First-principles data

At the DFT-r2SCAN level, Pb3Tl2O5F2 (space group I4/mmm) shows an effective mass of electrons of 0.32 m_0. At the DFT (LDA) level, Cd₂MgS₃ (space group P6₃mc, hexagonal) (ε_biax = -1% in the (101̄0) plane) shows an effective mass of electrons of 0.15 m_0. At the PBE+D3(BJ) level, Zr₃S₂Se₄ (space group C2/m, monoclinic) (remark: doubtful: the gap is so narrow that the bands may be inverted) shows an effective mass of electrons of 0.45 m_0. According to DFT-PBEsol, AlYO₃ (space group Cm, monoclinic) has an effective mass of electrons of 0.40 m_0. At the DFT-PBEsol level, Ta2O5 (space group Pmm2) shows an effective mass of electrons of 0.57 m_0. At the PBE+D3(BJ) level, ordered CuGa₀.₅Al₀.₅S₂ (space group I4̄, tetragonal) shows an effective mass of electrons of 0.17 m_0. According to DFT (LDA), an atomically thin sheet of CdF₂ (+3% in-plane biaxial strain) has an effective mass of electrons of 0.53 m_0. According to DFT-PBE, ordered In₀.₁₂₅Ga₀.₈₇₅P₀.₆₂₅As₀.₃₇₅ (space group Cm, monoclinic) has an effective mass of electrons of 0.05 m_0. At the WC level, SnBaCl₄ (space group R3̄m, rhombohedral) shows an effective mass of electrons of 0.77 m_0. According to revPBE+U, rutile-type VF₂ (ε_biax = +1% in the (001) plane) has an effective mass of electrons of 0.54 m_0. At the DFT-PBE level, vacancy-ordered double perovskite Cs2SnCl6 (space group Fm-3m) shows an effective mass of electrons of 0.68 m_0. According to DFT-r2SCAN, cubic perovskite SnSrO₃ has an effective mass of electrons of 0.23 m_0. According to DFT-PBEsol, Ti₃Zr₂Ba₂O₁₂ (space group R3̄, rhombohedral) (uniaxial [112̄0] strain of +1.5%) (remark: doubtful) has an effective mass of electrons of 2.21 m_0. According to DFT-PBE, ZrTi3O8 (space group Cm) (+2.4% biaxial strain in the (100) plane) has an effective mass of electrons of 2.55 m_0. At the TPSS level, Mg4ZrN4 (space group P-43m) (+1% biaxial strain in the (001) plane) shows an effective mass of electrons of 0.36 m_0. At the DFT-PBEsol level, AlBiO₃ (space group R3m, rhombohedral) (ε_biax = +1.5% in the (0001) plane) shows an effective mass of electrons of 0.31 m_0.